DFT results

- O3Sn2, phosphorus dopant on a tin site (6-fold site) in a sheet, 1 in 12: DFT (PBEsol) (remark: doubtful: the moment doesn't fit the electron count, so bands are partly filled on this k-mesh) net spin moment of the cell 0.777 μB, largest spin moment on one atom 0.017 μB
- Ba2O6TiZr [Fm-3m, #225], lanthanum dopant on a zirconium site, 1 in 4: DFT (PBEsol) (remark: doubtful) net spin moment of the cell 0.993 μB